Simulation summary

Fe4Co2GeSi in P-4m2
functional: r²SCAN with spin–orbit coupling
magnetocrystalline anisotropy constant: 0.093 MJ/m³
E<sub>MCA</sub>: 0.0086 meV per magnetic atom
μ₀H_a: 0.16 T
dimensionless magnetic hardness (κ): 0.24
theoretical limit of the magnetic energy product (BH)_max: 165 kJ/m³

Co<sub>4</sub>As<sub>3</sub>P in #6
functional: r²SCAN with spin–orbit coupling
magnetocrystalline anisotropy constant: 0.043 MJ/m³
E<sub>MCA</sub>: 0.0068 meV per magnetic atom

V<sub>4</sub>C<sub>2</sub>SbAs in #187
functional: r²SCAN with spin–orbit coupling
magnetocrystalline anisotropy constant: 0.43 MJ/m³
E<sub>MCA</sub>: 0.14 meV per magnetic atom

V<sub>3</sub>Zn<sub>4</sub> in #11
functional: r²SCAN with spin–orbit coupling
magnetocrystalline anisotropy constant: 0.020 MJ/m³
E<sub>MCA</sub>: 0.0060 meV per magnetic atom

CrCoP<sub>2</sub> in #31
functional: r²SCAN with spin–orbit coupling
magnetocrystalline anisotropy constant: 0.21 MJ/m³
E<sub>MCA</sub>: 0.066 meV per magnetic atom
μ₀H_a: 1.1 T
dimensionless magnetic hardness (κ): 1.01

MoCrAl in #107
functional: r²SCAN with spin–orbit coupling
magnetocrystalline anisotropy constant: 0.11 MJ/m³
E<sub>MCA</sub>: 0.030 meV per magnetic atom

Y<sub>2</sub>ZrFe<sub>9</sub> in #166
functional: r²SCAN with spin–orbit coupling
magnetocrystalline anisotropy constant: -0.58 MJ/m³
E<sub>MCA</sub>: -0.073 meV per magnetic atom

SrVOSe2 in C2/m
functional: r²SCAN with spin–orbit coupling
magnetocrystalline anisotropy constant: 0.11 MJ/m³
E<sub>MCA</sub>: 0.065 meV per magnetic atom

VNiRh<sub>2</sub> in #123
functional: r²SCAN with spin–orbit coupling
magnetocrystalline anisotropy constant: 0.033 MJ/m³
E<sub>MCA</sub>: 0.0026 meV per magnetic atom

Li<sub>4</sub>Ca<sub>3</sub>Cr<sub>2</sub>N<sub>6</sub> in #12
functional: r²SCAN with spin–orbit coupling
magnetocrystalline anisotropy constant: 0.010 MJ/m³
E<sub>MCA</sub>: 0.0055 meV per magnetic atom

Mn<sub>3</sub>FeO<sub>8</sub> in #186
functional: r²SCAN with spin–orbit coupling
magnetocrystalline anisotropy constant: -0.20 MJ/m³
E<sub>MCA</sub>: -0.039 meV per magnetic atom

Ni<sub>2</sub>CoGe in #123
functional: r²SCAN with spin–orbit coupling
magnetocrystalline anisotropy constant: 0.49 MJ/m³
E<sub>MCA</sub>: 0.14 meV per magnetic atom